DFT results

Task: estimate the transition-state theory on r2SCAN+rVV10 result for the reaction Ge-H* + Zr(NMe2)4 → Ge-Zr(NMe2)3* + HNMe2 (ligand exchange on a hydrogen-ended surface) on Ge(100)-2×1 with both atoms of every dimer capped by a single H (A = 1.28 nm² per surface cell) (remark: not checked against measurements).
Answer: log10 of the rate constant of crossing the barrier in s⁻¹ (from the adsorbed state, 100 °C) 9.7, log10 of the rate constant of crossing the barrier in s⁻¹ (from the adsorbed state, 200 °C) 10.3, log10 of the rate constant of crossing the barrier in s⁻¹ (from the adsorbed state, 300 °C) 10.7 and log10 of the rate constant of crossing the barrier in s⁻¹ (from the adsorbed state, 400 °C) 11.0

Task: estimate the transition-state theory on RPBE//r2SCAN+rVV10 result for the reaction PHC(CH3)3* → PH* + H* + CH2C(CH3)2(g) (β-hydride elimination; the group's β H atom goes to a surface P atom that is bonded to its site) at two bonded surface atoms (Ga-PHC(CH3)3 and P-H) on otherwise clean GaP(110) (1.25 nm² cell) (remark: not checked against measurements).
Answer: log10 of the rate constant of crossing the barrier in s⁻¹ (400 °C) -7.0, log10 of the rate constant of crossing the barrier in s⁻¹ (550 °C) -3.3 and log10 of the rate constant of crossing the barrier in s⁻¹ (700 °C) -0.7

Q: What does transition-state theory on RPBE//r2SCAN+rVV10 give for the etch step (*N)2(*NH)Si(NH2) + HCl(g) + H2O(g) → (*N)2(*NH)SiCl + H2O(g) + NH3(g) (HCl replacing NH2, with H2O as the proton's relay) on β-Si3N4(0001) with 6.0 NH2 and 6.0 NH per nm² (1.50 nm² cell) (remark: r2SCAN+rVV10 missed its lab check on barriers; a higher saddle may lie on the way; the saddle covers only a later part of the step)?
A: The log10 of the rate constant of crossing the barrier in s⁻¹ (from the adsorbed state, 25 °C) is -20.2, the log10 of the rate constant of crossing the barrier in s⁻¹ (from the adsorbed state, 250 °C) is -5.6 and the log10 of the rate constant of crossing the barrier in s⁻¹ (from the adsorbed state, 600 °C) is 2.3.

Task: estimate the transition-state theory on RPBE//r2SCAN+rVV10 result for the reaction PH2C(CH3)3(g) → PHC(CH3)3* + H* (dissociative adsorption; PHC(CH3)3 goes to the Ga atom and H to the As atom) at two bonded surface atoms (bare Ga and bare As) on GaAs(110) clean surface (A = 1.35 nm² per surface cell) (remark: r2SCAN+rVV10 missed its lab check on barriers).
Answer: log10 of the rate constant of crossing the barrier in s⁻¹ (from the adsorbed state, 400 °C) 3.2

Task: estimate the transition-state theory on HSE06-D3(BJ)//r2SCAN+rVV10 result for the reaction O-H* + TiBr4 → O-TiBr3* + HBr (first ligand exchange) on OH-terminated anatase TiO₂(001) with 4.7 terminal OH groups per nm² (A = 1.28 nm² per surface cell) (remark: r2SCAN+rVV10 missed its lab check on barriers; a lower path may exist; other bonds change too).
Answer: log10 of the rate constant of crossing the barrier in s⁻¹ (from the adsorbed state, 100 °C) -0.9, log10 of the rate constant of crossing the barrier in s⁻¹ (from the adsorbed state, 200 °C) 2.0, log10 of the rate constant of crossing the barrier in s⁻¹ (from the adsorbed state, 300 °C) 4.0 and log10 of the rate constant of crossing the barrier in s⁻¹ (from the adsorbed state, 400 °C) 5.3

Q: What does transition-state theory on r2SCAN+rVV10 give for the reaction Al(CH3)2* + H* → AlCH3* + CH4(g) (elimination from an adsorbed fragment; the group's CH3 leaves with the other site's H) at two bonded surface atoms (Ga-H and N-Al(CH3)2) on otherwise clean GaN(10-10) (1.32 nm² cell) (remark: not checked against measurements; the surface rearranged as it relaxed)?
A: The log10 of the rate constant of crossing the barrier in s⁻¹ (from the start of the path, 700 °C) is 2.5, the log10 of the rate constant of crossing the barrier in s⁻¹ (from the start of the path, 900 °C) is 4.5 and the log10 of the rate constant of crossing the barrier in s⁻¹ (from the start of the path, 1100 °C) is 5.9.

Q: What does transition-state theory on rev-vdW-DF2//r2SCAN+rVV10 give for the reaction O-SiH2(SiH3)* + O3 → O-SiH(SiH3)(OOOH)* (oxidant's insertion; following O-H* + Si3H8 → O-SiH2(SiH3)* + SiH4; the grafted Si is bonded to one O of the surface) on SiO₂(101) surface (α-cristobalite) bearing 4.9 OH/nm² as single silanols (A = 1.63 nm² per surface cell) (remark: not checked against measurements; one determinant describes ozone poorly)?
A: The log10 of the rate constant of crossing the barrier in s⁻¹ (from the adsorbed state, 300 °C) is 11.4 and the log10 of the rate constant of crossing the barrier in s⁻¹ (from the adsorbed state, 400 °C) is 11.5.

Task: estimate the transition-state theory on ωB97M-V//r2SCAN+rVV10 result for the reaction CH3* → CH2* + H* (decomposition of an adsorbed fragment; the group's H moves to a surface As atom that is bonded to its site, and its C atom bonds to a surface In atom that is two bonds from its site) at two bonded surface atoms (In-CH3 and As-H) on InAs (110) surface, otherwise clean (A = 1.57 nm² per surface cell) (remark: r2SCAN+rVV10 missed its lab check on barriers).
Answer: log10 of the rate constant of crossing the barrier in s⁻¹ (400 °C) -14.1, log10 of the rate constant of crossing the barrier in s⁻¹ (550 °C) -9.2 and log10 of the rate constant of crossing the barrier in s⁻¹ (700 °C) -5.7